First-principles data

## hexagonal NaLiO<sub>2</sub> (P-6m2)
HISS results
theoretical energy band gap: 5.14 eV